Zn₃HgS₃Te (R3m, no. 160) (+1.6% uniaxial deformation along [11̄00], cell otherwise fixed) was studied in GGA-PBEsol (remark: without LO-TO splitting), where its highest zone-center phonon equals 316 cm⁻¹.